## the 180° domain wall on (10-10) in R3c LiNbO3, the X wall, at -3% biaxial strain across the polar axis
HSE06 on r2SCAN+rVV10 geometries results
remark: not checked against measurements; the cell's two walls differ
areal energy barrier for rigid domain-wall motion by one step: 32.2 mJ/m²